Computed values

pseudomorphic Al0.25Ga0.75As layer on a GaAs(001) substrate, As atom (bonded to 1 Al at 2.42 Å and 3 Ga at 2.45 to 2.49 Å; 4.1 Å from the defect's centre; 4.9 Å into the Al0.25Ga0.75As from the interface) at Ga on As's site (charge -2; 5.0 Å into the Al0.25Ga0.75As from the interface) in a stack by r2SCAN ΔSCF on HSE06 geometries (remark: atoms' shifts narrowly missed their lab check; one small model of the interface; the alloy is an ordered stand-in; includes this model's interface dipole) => core-level As 3d binding-energy shift (relative to the mean line inside the GaAs without the defect) -0.64 eV
atomic C adsorbed on Si-terminated TaSi2(10-12) precovered with 15.7 Si per nm², 1.53 nm² cell by RPBE//rev-vdW-DF2 (remark: the same calculation in rev-vdW-DF2 missed its lab check on clean surfaces; the surface itself rearranges; the layer rearranges into a lower form than its reference; an adsorbed state may be short-lived; the layer has a lower arrangement that the search missed; the layer is metastable) => formation energy (against CH4(g) and H2(g)) 2.34 eV
tetragonal MgF2, niobium-on-magnesium substitution by r2SCAN with HSE06 band edges (remark: an unsure finite-size correction; such peaks were too low in GaN) => emission peak if radiative (electron capture at charge +2) 3.63 eV
α-Al2O3(0001) (hydroxylated, bridging OH: 15.3 nm⁻²), band of the bend of OH bonded to two Al (the 2nd highest in wavenumber of 4 such; 2 modes per cell) at the reacting site before the step Ru(chd)(CO)3 → Ru(chd)(CO)2* + CO (chd = 1,3-cyclohexadiene), 1.4 nm² per periodic cell by r2SCAN+rVV10 (remark: such values missed their lab check in r2SCAN+rVV10) => harmonic wavenumber (intensity-weighted mean) 920 cm-1, harmonic wavenumber with D in place of H 693 cm-1